DFT results

[HSE06] normal As–As bond in the vicinity of the In0.5Ga0.5As(001)/Al2O3 interface (In0.5Ga0.5As with As termination), 1.2 Å into the In0.5Ga0.5As from interface 1, the upper As-terminated (001) face of In0.5Ga0.5As against Al2O3, total charge 0, reaction: among the atoms of As-As + NH3, a step that breaks As-Al, O-Al and N-H and forms As-H (remark: one path at one site in one model; the reactants have a lower arrangement; the products have a lower arrangement; not checked against measurements): reaction energy (final less initial state) = 0.24 eV